Calculated properties

Crystal & Symmetry & Functional & Remark & Energy of mixing from Sn and C in the Fd-3m structure [meV/atom] \\
\hline
zinc-blende tin carbide & - & r2SCAN-L & - & 676.1 \\
cubic Sn$_7$C & No. 215 & HISS & doubtful: it includes the strain energy of another functional's geometry & 487.3 \\